DFT results

crystal & symmetry & functional & result \\
\hline
ordered Hf$_{0.5}$Ti$_{0.5}$Ni & #11 & r²SCAN & G-modulus 44.0 GPa; Young's modulus 121 GPa; Poisson ratio (ν) 0.38; ρ$_{calc}$ 9.67 g cm⁻³; bulk modulus (K) 162 GPa; universal anisotropy index (5G_V/G$_{R}$ + K$_{V}$/K$_{R}$ − 6) 4.3 \\
Rb$_{2}$Li$_{2}$PuO$_{4}$ & #12 & r²SCAN & Li–O nearest-neighbor distance 1.97 angstrom; Pu–O nearest-neighbor distance 2.21 angstrom; Rb–O nearest-neighbor distance 2.95 angstrom \\